First-principles data

MoSe2, two-dimensional structure, in-plane strain: +0.5%, biaxial
functional: Stillinger-Weber (force field)
remark: without LO-TO splitting
highest phonon wavenumber at q = 0 (without LO–TO splitting): 404 cm-1

Sn3SeTe2 [P-3m1], at 2 GPa
functional: DFT (PBE)
remark: without LO-TO splitting
highest phonon wavenumber at q = 0 (without LO–TO splitting): 145 cm-1